{"formula": "tetragonal AuAlGeSe₄", "sg": "I-4", "xc": "r2SCAN", "arithmetic mean of the Voigt and Reuss shear moduli [GPa]": 20.79, "modulus of elasticity (Hill average) [GPa]": 53.36, "elastic stiffness c11 [GPa]": 58.41, "elastic stiffness c12 [GPa]": 27.97, "elastic stiffness c13 [GPa]": 33.88}
{"formula": "monoclinic ZnSn₂HgSe₄", "sg": "P2/m", "xc": "PET-OMat-S (machine-learned potential)", "arithmetic mean of the Voigt and Reuss shear moduli [GPa]": 11.79, "modulus of elasticity (Hill average) [GPa]": 32.91, "Hill-averaged Poisson ratio": 0.396, "isotropic aggregate V_P [km s⁻¹]": 3.153, "shear sound speed (polycrystalline) [km s⁻¹]": 1.310, "Debye temperature from elastic wave velocities [K]": 151.4}
{"formula": "Cs2H2Te", "sg": "C2/c", "xc": "PET-OMat-S (machine-learned potential)", "arithmetic mean of the Voigt and Reuss shear moduli [GPa]": 4.62, "modulus of elasticity (Hill average) [GPa]": 12.27, "Hill-averaged Poisson ratio": 0.329, "isotropic aggregate V_P [km s⁻¹]": 2.240, "shear sound speed (polycrystalline) [km s⁻¹]": 1.132, "Debye temperature from elastic wave velocities [K]": 114.0}
{"formula": "trigonal SrZrTeO₆", "sg": "P312", "xc": "SevenNet-l3i5 (machine-learned potential)", "arithmetic mean of the Voigt and Reuss shear moduli [GPa]": 39.00, "modulus of elasticity (Hill average) [GPa]": 101.3, "elastic stiffness c11 [GPa]": 193.5, "elastic stiffness c12 [GPa]": 99.56, "elastic stiffness c13 [GPa]": 44.37, "elastic stiffness c33 [GPa]": 85.39}
{"formula": "tetragonal Ba₅Sb₂OTe", "sg": "P4/mmm", "xc": "MACE-MPA-0 (machine-learned potential)", "arithmetic mean of the Voigt and Reuss shear moduli [GPa]": 17.81, "modulus of elasticity (Hill average) [GPa]": 45.07, "elastic stiffness c11 [GPa]": 60.06, "elastic stiffness c12 [GPa]": 18.22, "elastic stiffness c13 [GPa]": 16.91, "elastic stiffness c33 [GPa]": 63.76}
{"formula": "CsHgInCl6", "sg": "P312", "xc": "r2SCAN", "arithmetic mean of the Voigt and Reuss shear moduli [GPa]": 5.10, "modulus of elasticity (Hill average) [GPa]": 13.86, "elastic stiffness c11 [GPa]": 29.35, "elastic stiffness c12 [GPa]": 17.64, "elastic stiffness c13 [GPa]": 11.50}
{"formula": "rhombohedral NaSc₂SbO₆", "sg": "R3", "case": "on the lattice of NaSc2BiO6", "xc": "PBEsol", "arithmetic mean of the Voigt and Reuss shear moduli [GPa]": 57.75, "modulus of elasticity (Hill average) [GPa]": 146.3, "elastic stiffness c11 [GPa]": 205.4, "elastic stiffness c12 [GPa]": 82.77, "elastic stiffness c13 [GPa]": 49.72}
{"formula": "orthorhombic Cd₂MnPN₄", "sg": "Fmm2", "xc": "PBEsol", "arithmetic mean of the Voigt and Reuss shear moduli [GPa]": 62.50, "modulus of elasticity (Hill average) [GPa]": 166.5, "highest Gamma-point phonon wavenumber of the calculated cell [cm-1]": 843.3, "largest single-site spin moment (m_max) [μB]": 3.184, "Hill-averaged Poisson ratio": 0.332, "isotropic aggregate V_P [km s⁻¹]": 6.316}
{"formula": "MgCoAgIn", "sg": "P-42m", "xc": "MACE-MPA-0 (machine-learned potential)", "arithmetic mean of the Voigt and Reuss shear moduli [GPa]": 30.36, "modulus of elasticity (Hill average) [GPa]": 81.32, "elastic stiffness c11 [GPa]": 104.5, "elastic stiffness c12 [GPa]": 74.33, "elastic stiffness c13 [GPa]": 77.18, "elastic stiffness c33 [GPa]": 93.06}
{"formula": "monoclinic MnCo₄Pd", "sg": "P2/m", "xc": "SevenNet-0 (machine-learned potential)", "arithmetic mean of the Voigt and Reuss shear moduli [GPa]": 48.60, "modulus of elasticity (Hill average) [GPa]": 130.5, "Hill-averaged Poisson ratio": 0.343, "isotropic aggregate V_P [km s⁻¹]": 4.657, "shear sound speed (polycrystalline) [km s⁻¹]": 2.278, "Debye temperature from elastic wave velocities [K]": 335.2}
{"formula": "cubic Ba₂AlNbO₆", "sg": "Fm-3m", "xc": "r2SCAN", "arithmetic mean of the Voigt and Reuss shear moduli [GPa]": 106.4, "modulus of elasticity (Hill average) [GPa]": 265.6, "elastic stiffness c11 [GPa]": 272.1, "elastic stiffness c12 [GPa]": 127.6, "elastic stiffness c44 [GPa]": 138.0}
{"formula": "rhombohedral Ru₂CuAl₄", "sg": "R-3m", "xc": "SevenNet-0 (machine-learned potential)", "arithmetic mean of the Voigt and Reuss shear moduli [GPa]": 41.33, "modulus of elasticity (Hill average) [GPa]": 113.7, "elastic stiffness c11 [GPa]": 231.5, "elastic stiffness c12 [GPa]": 139.7, "elastic stiffness c13 [GPa]": 105.7, "elastic stiffness c33 [GPa]": 208.3}
{"formula": "tetragonal Fe₇Al", "sg": "I4/mmm", "xc": "PBEsol", "arithmetic mean of the Voigt and Reuss shear moduli [GPa]": 95.58, "modulus of elasticity (Hill average) [GPa]": 240.6, "elastic stiffness c11 [GPa]": 340.9, "elastic stiffness c12 [GPa]": 38.53, "elastic stiffness c13 [GPa]": 133.3, "elastic stiffness c33 [GPa]": 208.4}
{"formula": "orthorhombic Mn₅In", "sg": "Cmmm", "xc": "MACE-MPA-0 (machine-learned potential)", "arithmetic mean of the Voigt and Reuss shear moduli [GPa]": 63.42, "modulus of elasticity (Hill average) [GPa]": 163.0, "Hill-averaged Poisson ratio": 0.285, "isotropic aggregate V_P [km s⁻¹]": 5.070, "shear sound speed (polycrystalline) [km s⁻¹]": 2.778, "Debye temperature from elastic wave velocities [K]": 391.0}
{"formula": "tetragonal Y₅Ti₃N₈", "sg": "I4/mmm", "case": "C2/m order with 58% unlike pairs", "xc": "SevenNet-0 (machine-learned potential)", "arithmetic mean of the Voigt and Reuss shear moduli [GPa]": 94.93, "modulus of elasticity (Hill average) [GPa]": 242.2, "total-energy difference E − E(ordered R-3m) [meV per atom]": 33.36, "Hill-averaged Poisson ratio": 0.276, "isotropic aggregate V_P [km s⁻¹]": 7.339, "shear sound speed (polycrystalline) [km s⁻¹]": 4.086}
{"formula": "PtPdSi", "sg": "Pnma", "xc": "PET-OMAD-S (machine-learned potential)", "arithmetic mean of the Voigt and Reuss shear moduli [GPa]": 43.02, "modulus of elasticity (Hill average) [GPa]": 120.6, "Hill-averaged Poisson ratio": 0.402, "isotropic aggregate V_P [km s⁻¹]": 4.526, "shear sound speed (polycrystalline) [km s⁻¹]": 1.832, "Debye temperature from elastic wave velocities [K]": 254.8}
{"formula": "AuAg4", "sg": "I4/mmm", "xc": "PET-MAD-S 1.6 (machine-learned potential)", "arithmetic mean of the Voigt and Reuss shear moduli [GPa]": 28.54, "modulus of elasticity (Hill average) [GPa]": 77.52, "elastic stiffness c11 [GPa]": 135.5, "elastic stiffness c12 [GPa]": 58.52, "elastic stiffness c13 [GPa]": 79.85, "elastic stiffness c33 [GPa]": 112.2}
{"formula": "cubic NiZnC₆N₆", "sg": "Fm-3m", "xc": "PBEsol", "arithmetic mean of the Voigt and Reuss shear moduli [GPa]": 13.29, "modulus of elasticity (Hill average) [GPa]": 37.02, "elastic stiffness c11 [GPa]": 103.4, "elastic stiffness c12 [GPa]": 34.51, "elastic stiffness c44 [GPa]": 6.12}
{"formula": "monoclinic InAl₂GaAs₂Bi₂", "sg": "Cm", "xc": "PBEsol", "arithmetic mean of the Voigt and Reuss shear moduli [GPa]": 24.17, "modulus of elasticity (Hill average) [GPa]": 62.54, "Hill-averaged Poisson ratio": 0.294, "isotropic aggregate V_P [km s⁻¹]": 3.744, "shear sound speed (polycrystalline) [km s⁻¹]": 2.023, "Debye temperature from elastic wave velocities [K]": 220.5}
{"formula": "orthorhombic CaYIr₂Ga", "sg": "Imm2", "xc": "MACE-MPA-0 (machine-learned potential)", "arithmetic mean of the Voigt and Reuss shear moduli [GPa]": 41.44, "modulus of elasticity (Hill average) [GPa]": 109.9, "Hill-averaged Poisson ratio": 0.326, "isotropic aggregate V_P [km s⁻¹]": 4.125, "shear sound speed (polycrystalline) [km s⁻¹]": 2.095, "Debye temperature from elastic wave velocities [K]": 255.4}
{"formula": "Gd₃Al₅O₁₂ garnet", "case": "on the lattice of Gd3Ga5O12", "xc": "PBEsol", "arithmetic mean of the Voigt and Reuss shear moduli [GPa]": 90.11, "modulus of elasticity (Hill average) [GPa]": 220.0, "elastic stiffness c11 [GPa]": 244.5, "elastic stiffness c12 [GPa]": 74.57, "elastic stiffness c44 [GPa]": 93.71, "largest single-site spin moment (m_max) [μB]": 6.883}
{"formula": "tetragonal Li₄HfS₄", "sg": "I-42m", "xc": "PET-OMAD-S (machine-learned potential)", "arithmetic mean of the Voigt and Reuss shear moduli [GPa]": 10.02, "modulus of elasticity (Hill average) [GPa]": 26.57, "elastic stiffness c11 [GPa]": 59.71, "elastic stiffness c12 [GPa]": 12.59, "elastic stiffness c13 [GPa]": 18.30, "elastic stiffness c33 [GPa]": 26.43}
{"formula": "tetragonal Ba₂YTaO₆", "sg": "P4/mmm", "xc": "MACE-MPA-0 (machine-learned potential)", "arithmetic mean of the Voigt and Reuss shear moduli [GPa]": 70.15, "modulus of elasticity (Hill average) [GPa]": 177.6, "elastic stiffness c11 [GPa]": 253.2, "elastic stiffness c12 [GPa]": 75.98, "elastic stiffness c13 [GPa]": 62.56, "elastic stiffness c33 [GPa]": 232.6}
{"formula": "tetragonal Sc₄FePd", "sg": "P4/mmm", "xc": "PET-OMat-S (machine-learned potential)", "arithmetic mean of the Voigt and Reuss shear moduli [GPa]": 30.50, "modulus of elasticity (Hill average) [GPa]": 79.52, "elastic stiffness c11 [GPa]": 125.9, "elastic stiffness c12 [GPa]": 38.95, "elastic stiffness c13 [GPa]": 51.78, "elastic stiffness c33 [GPa]": 79.49}